Simulation summary

Compound & Space group & Case & Method & Remark & Overall reaction energy per atom removed [eV] \\
\hline
clean (100) surface of CaO & - & reaction Ca* + 2 HCOOH(g) → Ca vacancy holding 2 H + Ca(HCOO)2(g) at a top Ca atom (originally bonded to 5 O), 1.37 nm² slab cell & r2SCAN+rVV10 & this method missed its lab check on which materials etch & -0.21 \\
bulk SnF4 crystal & I4/mmm & etch reaction SnF4(s) + 3 Hacnac(g) → SnF(acnac)3(g) + 3 HF(g) (acnac = 4-iminopent-2-en-2-olate) & ωB97M-V//r2SCAN+rVV10 & only r2SCAN+rVV10 has a lab check's verdict & 1.64 \\
six-coordinate site of α-AlF3(01-12) & - & reaction Al* + 3 F* + 3 Ga(NMe2)3(g) → Al vacancy + Al(NMe2)3(g) + 3 GaF(NMe2)2(g) at a top Al atom (originally bonded to 6 F), 1.92 nm² slab cell & ωB97M-V//r2SCAN+rVV10 & r2SCAN+rVV10 missed its lab check on which materials etch & 6.51 \\
(110) NiF2 & - & reaction Ni* + 2 F* + HNMe2(g) → Ni vacancy + NiF(NMe2)(g) + HF(g) at a top Ni atom (originally bonded to 5 F), 1.20 nm² slab cell & HSE06-D3(BJ)//r2SCAN+rVV10 & r2SCAN+rVV10 missed its lab check on which materials etch & 5.40 \\
amorphous HfOF2 & - & reaction Hf* + 4 F* + 2 HNMe2(g) → Hf vacancy + HfF2(NMe2)2(g) + 2 HF(g) at a top Hf atom (originally bonded to 6 F), 1.39 nm² cell & rev-vdW-DF2//r2SCAN+rVV10 & r2SCAN+rVV10 missed its lab check on which materials etch; one site of one small amorphous model & 4.42 \\
(111) SrF2 & - & reaction Sr* + 2 F* + PMe3(g) → Sr vacancy + SrF2(PMe3)(g) at a top Sr atom (originally bonded to 7 F), 1.29 nm² slab cell & HSE06-D3(BJ)//r2SCAN+rVV10 & not checked against measurements & 5.86 \\
HfO2(-111) (monoclinic, fluorinated surface, 18.3 F/nm²) & - & reaction Hf* + 4 F* + 4 HCOOH(g) → Hf vacancy + Hf(HCOO)4(g) + 4 HF(g) at a top Hf atom (originally bonded to 6 F; already out on the surface, 6.3 Å from its lattice site), 1.31 nm² cell of a rebuilt version of the surface & r2SCAN+rVV10 & this method missed its lab check on which materials etch; the last uptake includes an O atom's return to its site; the surface has many rebuilt forms, and lower ones may exist; the surface is metastable, as it has a lower form & 3.18 \\
(10-10) LaCl3 & - & reaction La* + 3 Cl* + H2O(g) → La vacancy + LaCl2(OH)(g) + HCl(g) at a top La atom (originally bonded to 8 Cl), 1.96 nm² slab cell & r2SCAN+rVV10 & this method missed its lab check on which materials etch & 5.47 \\